First-principles data

As2 Ge2 Ti1 Zr1 [P4mm] by r2SCAN => volume 17.8 Å³ per atom
TaW3 [Immm] by PBEsol (remark: without LO-TO splitting) => highest zone-center phonon frequency 217 cm⁻¹
Sb3 Se1 Te2 Y6 [C2/m] by LAK => theoretical band gap 0.00 eV
Br2 Cs1 I4 In2 Y1 [P1], +1% [001] uniaxial strain by evGW0@r²SCAN => theoretical smallest direct gap 4.176 eV
In1 Ir1 Mg1 Zr1 [F-43m], -1.5% [110] uniaxial strain by r2SCAN => density 9.822 g/cm³, mean distance to the nearest neighbour 2.840 Å, shortest distance from Ir to its first shell of neighbours 2.837 Å, longest distance from Ir to its first shell of neighbours 2.868 Å, mean transverse strain 0.531 %
As5 B1 Ga4 [I-4m2] by revPBE0 => theoretical smallest direct gap 1.864 eV
NaScS2 [P-3m1] by evGW0@r²SCAN => theoretical band gap 3.82 eV
BaEu4Sc [P4/mmm] by PET-OMat-S (machine-learned potential) => bulk modulus 14 GPa
Cd2GeO4 (cadmium orthogermanate) [C2/m] by PBEsol (remark: without LO-TO splitting) => highest zone-center phonon frequency 669 cm⁻¹
ZrIrCu [Cmcm] by HSE06 => theoretical band gap 0.00 eV
Ni1 Ru2 [P-3m1] by SG4 => volume 12.6 Å³ per atom
Mg3YCu4 [P4/mmm] by PBEsol => volume 16.6 Å³ per atom
Ag2 Au2 O4 Pb1 Sn1 [C2] by BEEF-vdW => mean electron effective mass 0.50 electron masses
S2 Sn1 Sr1 [P4/mmm] by PBEsol => formation energy -1.33 eV per atom
BiSbO4 (bismuth antimonate) [P1] by r2SCAN => mean distance from Sb to its 4 nearest neighbours 2.048 Å
Ca1 P1 Pd2 Sb1 [I4mm] by r2SCAN => resistivity at 300 K 26.8 μΩ cm
Ge1 Si1 Ta1 [Cmmm] by WC => density of states within about 0.2 eV of the Fermi level 0.286 states/eV per atom
C1 Hf1 S1 W1 [P-6m2] by r²SCAN+SOC => theoretical band gap 0.00 eV
Zr2NbCo2 [Immm], +1.2% biaxial strain in the (001) plane by r2SCAN => longest distance from Co to its first shell of neighbours 2.514 Å, strain normal to the (001) plane -1.156 %
Au4 Ca1 Sb1 [F-43m] by HSE06 => density of states within about 0.2 eV of the Fermi level 0.355 states/eV per atom
Cu1 Sn1 Zr1 [P6_3mc] by PET-OMat-S (machine-learned potential) => volume 19.0 Å³ per atom
Cs2 Hg1 Na2 Sb2 [R-3m] by PET-OMat-S+D3(BJ) (machine-learned potential) => formation energy -0.31 eV per atom
Ca2ZnO3 [P-3m1] by PBEsol+D3 => volume 11.9 Å³ per atom
Cu2 Mo1 Ru4 W1 [Amm2] by LAK => density of states within about 0.2 eV of the Fermi level 0.845 states/eV per atom